DFT results

crystal, space group, case, method, remark, result
RbCl3, P-1, "Se substituting for Cl (site 2 of 3), 1 in 18", WC, doubtful, calculated widest gap near the Fermi level 1.149 eV
tetragonal Ca2B2SiO7, P-421m, "Y_{Ca}, 1/8 substitution", HSE06, -, calculated widest gap near the Fermi level 6.267 eV; calculated gap between filled and empty levels 0.962 eV; net spin moment of the cell 1 μB; largest spin moment on one atom 0.267 μB
orthorhombic InAl3AsSb3, Amm2, "neutral As_{In}, cell size N_atoms = 32", HISS, -, calculated widest gap near the Fermi level 0.864 eV; calculated gap between filled and empty levels 0.864 eV
cubic Cs2MgFeC6N6, Fm-3m, "Al_{C}, 1/12 substitution", HSE06, -, calculated widest gap near the Fermi level 2.297 eV; calculated gap between filled and empty levels 2.118 eV; net spin moment of the cell 1 μB; largest spin moment on one atom 0.603 μB